First-principles data

tetragonal Y2ScAlO6 (P4/mmm) by DFT (PBE) (remark: doubtful) → directionally averaged hole effective mass (harmonic mean) 0.726 m₀